Simulation summary

Task: estimate the G0W0@ωB97X-D3(BJ)//ωB97X-D3(BJ) result for gaseous CoCl(NH2) (name: amidochlorocobalt) (remark: not checked against measurements).
Answer: binding energy of occupied level 19 (counted from the highest, with levels of like energy grouped) 16.7 eV, binding energy of occupied level 20 (counted from the highest, with levels of like energy grouped) 23.8 eV and binding energy of occupied level 21 (counted from the highest, with levels of like energy grouped) 26.4 eV

Q: What does G0W0@ωB97X-D3(BJ)//ωB97X-D3(BJ) give for gaseous GeCl3(hfac) (name: trichloro(hexafluoroacetylacetonato)germane)?
A: The binding energy of occupied level 19 (counted from the highest, with levels of like energy grouped) is 17.3 eV, the binding energy of occupied level 20 (counted from the highest, with levels of like energy grouped) is 17.4 eV, the binding energy of occupied level 21 (counted from the highest, with levels of like energy grouped) is 18.1 eV and the binding energy of occupied level 22 (counted from the highest, with levels of like energy grouped) is 18.9 eV.

Q: What does G0W0@ωB97X-D3(BJ)//ωB97X-D3(BJ) give for gaseous V(CF3)Cl3 (name: trichloro(trifluoromethyl)vanadium) (remark: not checked against measurements)?
A: The binding energy of occupied level 19 (counted from the highest, with levels of like energy grouped) is 23.4 eV, the binding energy of occupied level 20 (counted from the highest, with levels of like energy grouped) is 25.4 eV, the binding energy of occupied level 21 (counted from the highest, with levels of like energy grouped) is 25.8 eV, the binding energy of occupied level 22 (counted from the highest, with levels of like energy grouped) is 38.2 eV and the binding energy of occupied level 23 (counted from the highest, with levels of like energy grouped) is 40.6 eV.

Q: What does G0W0@ωB97X-D3(BJ)//ωB97X-D3(BJ) give for gaseous Zr(NMe2)(OH)2 (name: (dimethylamido)dihydroxozirconium) (remark: not checked against measurements)?
A: The binding energy of occupied level 19 (counted from the highest, with levels of like energy grouped) is 36.4 eV and the binding energy of occupied level 20 (counted from the highest, with levels of like energy grouped) is 37.0 eV.

Task: estimate the G0W0@ωB97X-D3(BJ)//ωB97X-D3(BJ) result for gaseous Ru(MeCp)H (name: hydrido(methylcyclopentadienyl)ruthenium) (remark: not checked against measurements).
Answer: binding energy of occupied level 19 (counted from the highest, with levels of like energy grouped) 27.1 eV

Q: What does G0W0@ωB97X-D3(BJ)//ωB97X-D3(BJ) give for gaseous MnOBr2 (name: dibromooxomanganese) (remark: not checked against measurements)?
A: The binding energy of occupied level 19 (counted from the highest, with levels of like energy grouped) is 15.6 eV, the binding energy of occupied level 20 (counted from the highest, with levels of like energy grouped) is 24.3 eV, the binding energy of occupied level 21 (counted from the highest, with levels of like energy grouped) is 29.3 eV and the binding energy of occupied level 22 (counted from the highest, with levels of like energy grouped) is 30.0 eV.

Q: What does G0W0@ωB97X-D3(BJ)//ωB97X-D3(BJ) give for gaseous Mo(CO)(PF3) (name: carbonyl(trifluorophosphine)molybdenum) (remark: not checked against measurements; a ground state's spin is unsure)?
A: The binding energy of occupied level 19 (counted from the highest, with levels of like energy grouped) is 37.3 eV and the binding energy of occupied level 20 (counted from the highest, with levels of like energy grouped) is 38.8 eV.

Q: What does G0W0@ωB97X-D3(BJ)//ωB97X-D3(BJ) give for gaseous Bi(NMe2)2 (name: bis(dimethylamido)bismuth) (remark: not checked against measurements)?
A: The binding energy of occupied level 19 (counted from the highest, with levels of like energy grouped) is 20.2 eV, the binding energy of occupied level 20 (counted from the highest, with levels of like energy grouped) is 20.4 eV, the binding energy of occupied level 21 (counted from the highest, with levels of like energy grouped) is 22.6 eV and the binding energy of occupied level 22 (counted from the highest, with levels of like energy grouped) is 27.0 eV.

Q: What does G0W0@ωB97X-D3(BJ)//ωB97X-D3(BJ) give for gaseous Mo(tBu)F5 (name: (tert-butyl)pentafluoromolybdenum) (remark: not checked against measurements)?
A: The binding energy of occupied level 19 (counted from the highest, with levels of like energy grouped) is 35.8 eV and the binding energy of occupied level 20 (counted from the highest, with levels of like energy grouped) is 36.7 eV.

Q: What does G0W0@ωB97X-D3(BJ)//ωB97X-D3(BJ) give for gaseous Mg(thd) (name: (2,2,6,6-tetramethyl-3,5-heptanedionato)magnesium) (remark: not checked against measurements)?
A: The binding energy of occupied level 19 (counted from the highest, with levels of like energy grouped) is 17.2 eV, the binding energy of occupied level 20 (counted from the highest, with levels of like energy grouped) is 17.6 eV, the binding energy of occupied level 21 (counted from the highest, with levels of like energy grouped) is 19.5 eV, the binding energy of occupied level 22 (counted from the highest, with levels of like energy grouped) is 20.9 eV, the binding energy of occupied level 23 (counted from the highest, with levels of like energy grouped) is 22.4 eV and the binding energy of occupied level 24 (counted from the highest, with levels of like energy grouped) is 23.7 eV.

Q: What does G0W0@ωB97X-D3(BJ)//ωB97X-D3(BJ) give for gaseous TiCl3(NSi2H6) (name: trichloro(disilylamido)titanium) (remark: not checked against measurements)?
A: The binding energy of occupied level 19 (counted from the highest, with levels of like energy grouped) is 25.8 eV.

Q: What does G0W0@ωB97X-D3(BJ)//ωB97X-D3(BJ) give for gaseous Ir(EtCp)2 (name: bis(ethylcyclopentadienyl)iridium) (remark: not checked against measurements)?
A: The binding energy of occupied level 19 (counted from the highest, with levels of like energy grouped) is 14.0 eV, the binding energy of occupied level 20 (counted from the highest, with levels of like energy grouped) is 14.5 eV, the binding energy of occupied level 21 (counted from the highest, with levels of like energy grouped) is 15.2 eV, the binding energy of occupied level 22 (counted from the highest, with levels of like energy grouped) is 16.6 eV, the binding energy of occupied level 23 (counted from the highest, with levels of like energy grouped) is 17.5 eV and the binding energy of occupied level 24 (counted from the highest, with levels of like energy grouped) is 17.8 eV.

Q: What does G0W0@ωB97X-D3(BJ)//ωB97X-D3(BJ) give for gaseous Ti(MeCp)F3 (name: trifluoro(methylcyclopentadienyl)titanium) (remark: not checked against measurements)?
A: The binding energy of occupied level 19 (counted from the highest, with levels of like energy grouped) is 22.2 eV, the binding energy of occupied level 20 (counted from the highest, with levels of like energy grouped) is 23.4 eV, the binding energy of occupied level 21 (counted from the highest, with levels of like energy grouped) is 24.7 eV, the binding energy of occupied level 22 (counted from the highest, with levels of like energy grouped) is 28.0 eV and the binding energy of occupied level 23 (counted from the highest, with levels of like energy grouped) is 35.0 eV.

Q: What does G0W0@ωB97X-D3(BJ)//ωB97X-D3(BJ) give for gaseous MoCl3(NEtMe) (name: trichloro(ethylmethylamido)molybdenum) (remark: not checked against measurements)?
A: The binding energy of occupied level 19 (counted from the highest, with levels of like energy grouped) is 16.8 eV, the binding energy of occupied level 20 (counted from the highest, with levels of like energy grouped) is 17.1 eV, the binding energy of occupied level 21 (counted from the highest, with levels of like energy grouped) is 20.5 eV, the binding energy of occupied level 22 (counted from the highest, with levels of like energy grouped) is 22.4 eV, the binding energy of occupied level 23 (counted from the highest, with levels of like energy grouped) is 24.2 eV and the binding energy of occupied level 24 (counted from the highest, with levels of like energy grouped) is 24.2 eV.

Q: What does G0W0@ωB97X-D3(BJ)//ωB97X-D3(BJ) give for gaseous C5Me5 (name: pentamethylcyclopentadienyl radical) (remark: not checked against measurements)?
A: The binding energy of occupied level 19 (counted from the highest, with levels of like energy grouped) is 24.1 eV and the binding energy of occupied level 20 (counted from the highest, with levels of like energy grouped) is 26.5 eV.

Q: What does G0W0@ωB97X-D3(BJ)//ωB97X-D3(BJ) give for gaseous Rh(EtCp)(C2H4)2 (name: (ethylcyclopentadienyl)bis(ethylene)rhodium) (remark: not checked against measurements)?
A: The binding energy of occupied level 19 (counted from the highest, with levels of like energy grouped) is 15.9 eV, the binding energy of occupied level 20 (counted from the highest, with levels of like energy grouped) is 16.8 eV, the binding energy of occupied level 21 (counted from the highest, with levels of like energy grouped) is 17.7 eV, the binding energy of occupied level 22 (counted from the highest, with levels of like energy grouped) is 18.0 eV, the binding energy of occupied level 23 (counted from the highest, with levels of like energy grouped) is 18.7 eV and the binding energy of occupied level 24 (counted from the highest, with levels of like energy grouped) is 19.2 eV.

Task: estimate the G0W0@ωB97X-D3(BJ)//ωB97X-D3(BJ) result for gaseous MoCl5(NHMe2) (name: pentachloro(dimethylamine)molybdenum) (remark: not checked against measurements).
Answer: binding energy of occupied level 19 (counted from the highest, with levels of like energy grouped) 18.0 eV, binding energy of occupied level 20 (counted from the highest, with levels of like energy grouped) 22.2 eV, binding energy of occupied level 21 (counted from the highest, with levels of like energy grouped) 23.8 eV, binding energy of occupied level 22 (counted from the highest, with levels of like energy grouped) 24.3 eV, binding energy of occupied level 23 (counted from the highest, with levels of like energy grouped) 24.8 eV and binding energy of occupied level 24 (counted from the highest, with levels of like energy grouped) 25.4 eV

Q: What does G0W0@ωB97X-D3(BJ)//ωB97X-D3(BJ) give for gaseous Si(NMe2)2(OH) (name: bis(dimethylamido)(hydroxo)silicon) (remark: not checked against measurements)?
A: The binding energy of occupied level 19 (counted from the highest, with levels of like energy grouped) is 20.9 eV, the binding energy of occupied level 20 (counted from the highest, with levels of like energy grouped) is 22.9 eV, the binding energy of occupied level 21 (counted from the highest, with levels of like energy grouped) is 27.6 eV and the binding energy of occupied level 22 (counted from the highest, with levels of like energy grouped) is 30.9 eV.

Task: estimate the G0W0@ωB97X-D3(BJ)//ωB97X-D3(BJ) result for gaseous PdCp(OH) (name: (cyclopentadienyl)(hydroxo)palladium) (remark: not checked against measurements; a ground state's spin is unsure).
Answer: binding energy of occupied level 19 (counted from the highest, with levels of like energy grouped) 18.5 eV, binding energy of occupied level 20 (counted from the highest, with levels of like energy grouped) 23.0 eV, binding energy of occupied level 21 (counted from the highest, with levels of like energy grouped) 27.4 eV, binding energy of occupied level 22 (counted from the highest, with levels of like energy grouped) 27.6 eV, binding energy of occupied level 23 (counted from the highest, with levels of like energy grouped) 28.0 eV and binding energy of occupied level 24 (counted from the highest, with levels of like energy grouped) 28.7 eV